Calculated properties

Task: estimate the r2SCAN result for an O atom (bonded to 2 Ga and 1 Zn; 2.79 Å from the defect) at an O vacancy with one H 4.0 Å away (charge -1; as H on metal; the missing O was bonded to 2 Ga and 2 Zn; the metals nearest to the vacant site are Ga at 1.3 Å, Zn at 1.8 Å, Zn at 2.1 Å, Zn at 3.2 Å and Zn at 3.4 Å) in amorphous GaZnO_x (Ga/Zn = 1/1) (remark: not checked against measurements; a learned potential made the glass; metals trap two of the electrons; without the cell's charged background, about 0.2 eV higher per unit of positive charge; with the core hole its sign may differ).
Answer: initial-state O 1s core-level binding energy shift relative to the O average in the defect-free film -0.29 eV and initial-state ΔBE(O 1s) vs. the same atom without the defect -0.08 eV

Task: estimate the PBEsol on HSE06 geometries result for oxygen-site nitrogen next to hafnium-site zirconium in polar orthorhombic hafnium(IV) oxide in Pca2_1 (charge 0, spin 1/2, on the O site with 3 Hf at a mean 2.10 Å, about C1 symmetry, nucleus: Zr with 6 O at 2.04 to 2.24 Å and 1 N at 2.19 Å, part of the defect, 2.19 Å from the atom with the most spin) (remark: the isotropic part is numerically unsure by about 3 MHz; the electron may be partly the host's own; the isotropic part lacks core polarization).
Answer: isotropic hyperfine parameter a for zirconium-91 7.04 MHz

Task: estimate the optB88-vdW on rev-vdW-DF2 geometries result for an ordered monolayer of the thiol C11H25NS (R-SH → RS* + H*, R = 11-aminoundecyl, H* on a surface anion) on adsorbate-free rutile-type TiO2(110) (1-molecule cell, 2.61 molecules/nm²) (remark: this kind of calculation missed its lab check; sensitive to the slab's thickness; such changes were mostly too negative).
Answer: ΔΦ (vacuum level shift, no band bending) -1.43 eV

Task: estimate the r²SCAN on HSE06 geometries result for F on O's site next to a vacancy of O in ZrSiO4 in I41/amd (charge 0, spin 1/2, about Cs symmetry, nucleus: Zr with 7 O at 2.08 to 2.29 Å and 1 F at 2.09 Å, 4.37 Å from the atom with the most spin) (remark: hardly checked against measurements for such a metal; this charge is never the stable one; the orbital term is left out, and may be large; the isotropic part lacks core polarization; in a test radical the isotropic part was over 25% off the all-electron value).
Answer: ⁹¹Zr dipolar hyperfine term T (A∥ = a_iso + 2T) -1.13 MHz

Task: estimate the RPBE on rescaled r²SCAN geometries result for C bound to the N vacancy in Ta4N5 in I4/m (lowest in energy of the symmetry-distinct N sites, C–Ta coordination number 5) (remark: not checked against measurements).
Answer: binding energy Eb between the vacancy and the C interstitial (zero-point vibrations omitted, positive if binding is favourable) 4.45 eV and trapping energy of interstitial carbon at the vacancy (positive if trapping is favourable, including r2SCAN zero-point energy) 4.47 eV

Q: What does r²SCAN+rVV10 give for an isolated Os adatom on Rh(100) (remark: this method missed its lab check on barriers; the program warned about an electronic state)?
A: The hopping diffusion barrier E_hop along the lowest-barrier direction is 1.379 eV and the activation energy for adatom exchange with a surface atom is 0.730 eV.

Q: What does HSE06 give for Si on C's site in 3C-SiC in F-43m (3C polytype, charge +1, spin 1/2, about Cs symmetry, nucleus: Si with 3 C at 1.86 to 1.88 Å and 1 Si at 2.16 Å, 2.16 Å from the atom with the most spin, mean of 2 alike)?
A: The spin density integrated over the atom's Voronoi cell is 0.017 electrons, the l = 0 projected spin population in the atom's PAW sphere is -0.001 electrons, the p contribution to the site's PAW-sphere spin magnetisation is 0.006 electrons and the d-projected spin magnetization within the atom's PAW sphere is 0.005 electrons.

Q: What does r²SCAN+rVV10 with HSE06 band edges give for Ta on Al's site in Al2SbAs in P-4m2 (an ordered alloy)?
A: The ZPL for capture of a valence-band hole (initial charge state 0) is 0.67 eV, the reorganization energy for hole capture by the q = 0 defect is 0.13 eV, the average phonon energy ⟨ħω⟩ for hole trapping at a defect of charge 0 is 31 meV, the lower limit of the Huang-Rhys parameter for hole capture at q = 0 is 4.4, the classical activation barrier to radiationless hole capture at a centre of charge 0 is 0.54 eV and the spectral width of the emission at T = 300 K (h⁺ capture, initial q = 0) is 0.21 eV.

Task: estimate the HSE06 result for Mg on Hf's site next to N on O's site in HfZrO4 in Pc (polar orthorhombic phase, Hf and Zr in alternate (001) planes, charge +2, spin 1/2, on the O site with 2 Hf and 1 Zr at a mean 2.11 Å, about C1 symmetry, nucleus: O with 2 Hf at 2.10 to 2.36 Å and 2 Zr at 2.22 Å, 3.64 Å from the atom with the most spin).
Answer: isotropic hyperfine parameter a for ¹⁷O -2.60 MHz, A_dip(¹⁷O) (A∥ = A_iso + 2A_dip) -1.26 MHz, ¹⁷O NQCC 0.93 MHz, EFG asymmetry parameter η 0.77, spin density integrated over the atom's Voronoi cell 0.007 electrons and p contribution to the site's PAW-sphere spin magnetisation 0.005 electrons

Task: estimate the HSE06 result for titanium-site chromium in tetragonal strontium titanium trioxide (net magnetization 1 μB (q = +1), 2 μB (q = 0)) (remark: depends on the cell's size; may include a distortion of the host itself).
Answer: configuration-coordinate difference ΔQ between the q = +1 and q = 0 equilibrium geometries 2.97 amu^½ Å and max. atomic displacement, +1/0 0.23 Å

Q: What does rev-vdW-DF2 give for the band of the bend of OH bonded to Hf and Si (one mode per cell) at the reacting site after the step O-HfCl3* + H → O-HfCl2* + HCl (earlier: HfCl4 binds at O-H and loses Cl as HCl) on α-cristobalite SiO2(101) with 4.9 single silanols per nm² (1.6 nm² cell) (remark: not checked against measurements; the product may have lower forms)?
A: The IR band intensity per simulation cell (electric field along the surface normal) is 97 km/mol.

Task: estimate the HSE06 on r²SCAN geometries result for an H atom (neighbours In at 1.74 Å (which has 4 O); nearest O at 2.46 and 2.78 Å; H at 2.26 Å) at an O vacancy holding two H (charge 0; as two H on metals; the missing O was bonded to 1 In and 2 Ga; nearest metals Ga at 2.0 Å, Ga at 2.2 Å, In at 2.7 Å, In at 3.4 Å and In at 3.6 Å) in amorphous In-Ga-Zn oxide (In:Ga:Zn = 3:1:1) (remark: such values missed their lab check, which had only other elements; a learned potential made the glass).
Answer: NQCC C_Q for ²H 0.057 MHz and EFG asymmetry parameter η 0.13